{"compound": "gas-phase dissociation WO2(OiPr)2 → WO2(OiPr) + OiPr", "method": "PBE0-D3(BJ)//ωB97X-D3(BJ)", "remark": "not checked against measurements", "bond strength (BDE, 0 K) [eV]": 4.66}
{"compound": "an isolated pair of neutral He and Br atoms", "system": "lowest electronic state found, head-on collision, by centre-of-mass energy", "method": "scalar-relativistic PBE0", "remark": "not checked against measurements", "distance of closest approach r0 at E = 1 eV [Å]": 1.806, "distance of closest approach r0 at E = 3 eV [Å]": 1.493, "distance of closest approach r0 at E = 10 eV [Å]": 1.148, "distance of closest approach r0 at E = 30 eV [Å]": 0.857, "distance of closest approach r0 at E = 100 eV [Å]": 0.608, "distance of closest approach r0 at E = 300 eV [Å]": 0.4056}
{"compound": "amorphous In-Ga-Zn-O (In:Ga:Zn = 4:2:3)", "system": "O atom (bonded to 1 In, 1 Ga and 2 Zn; 3.52 Å from the defect) at an O vacancy (charge +2; the missing O was bonded to 3 In and 1 Ga; nearest metals In at 2.0 Å, In at 2.4 Å, In at 2.7 Å, Ga at 2.9 Å and In at 3.2 Å)", "method": "LAK on r²SCAN geometries", "remark": "such values missed their lab check; a learned potential made the glass", "nuclear quadrupole coupling constant C_Q of ¹⁷O [MHz]": -2.74}
{"compound": "gaseous Si(NMe2)", "system": "name: (dimethylamido)silicon", "method": "r²SCAN-D4//ωB97X-D3(BJ)", "remark": "not checked against measurements; a ground state's spin is unsure", "electron affinity E(optimized neutral) − E(optimized anion) [eV]": 0.29, "first VDE of the corresponding monoanion [eV]": 0.47}
{"compound": "amorphous ternary oxide containing indium and gallium in a mole ratio of 2 to 1", "system": "O atom (bonded to 3 In and 1 Ga; 2.99 Å from the defect) at an O vacancy (charge 0; the missing O was bonded to 4 In; nearest metals In at 1.9 Å, In at 2.1 Å, In at 2.2 Å, In at 2.6 Å and In at 3.6 Å)", "method": "DFT (r2SCAN)", "remark": "such values missed their lab check; a learned potential made the glass; it may ionize in a larger cell", "nuclear quadrupole coupling constant C_Q of ¹⁷O [MHz]": 2.00, "electric field gradient asymmetry parameter": 0.44}
{"compound": "amorphous Ga-Zn oxide (Ga:Zn = 5:1)", "system": "Ga atom (neighbours O at 1.90, 1.95, 1.96, 2.00, 2.02 and 2.05 Å; nearest metal Ga at 2.78 Å; 4.7 Å from the defect) at an O vacancy holding one H (charge 0; as H on metal; the missing O was bonded to 3 Ga; nearest metals Ga at 1.6 Å, Ga at 1.8 Å, Ga at 2.3 Å, Ga at 3.4 Å and Ga at 3.5 Å)", "method": "DFT (r2SCAN)", "remark": "not checked against measurements; a learned potential made the glass; this method's Ga and In couplings were 30 to 70% too small in two measured radicals; the isotropic part lacks core polarization; this form is never the stable one in HSE06", "Fermi contact term of the ⁶⁹Ga nucleus [MHz]": 70.9, "⁶⁹Ga hyperfine tensor eigenvalue closest to zero [MHz]": 68.2, "intermediate-magnitude principal value of the ⁶⁹Ga hyperfine tensor [MHz]": 68.3, "largest-magnitude principal value of the ⁶⁹Ga hyperfine tensor [MHz]": 76.4}
{"compound": "SiGe (F-43m) with Bi on 6.25% of the Si sites (1.5×10²¹ cm⁻³)", "system": "ordered alloy, periodic array of neutral dopants, at the undoped r2SCAN lattice, no spin-orbit coupling", "method": "TASK on r²SCAN geometries", "remark": "the same calculation in HSE06 missed its lab check", "rigid-band electron optical effective mass of the undoped host at equal carrier density [m_e]": 0.383, "ħω_p (unscreened, undoped host in the RBA, equal electron density) [eV]": 2.30}
{"compound": "AlN with dual cation substitution by Mg (12.5%) and Hf (12.5%) in the layered-hexagonal (h-BN-type) phase, layers held planar", "system": "cell and ions relaxed to zero stress, single Al36Mg6Hf6N48 SQS cell", "method": "HSE06 on r²SCAN+rVV10 geometries", "remark": "not checked against measurements", "energy above the wurtzite phase [meV per formula unit]": 110.0}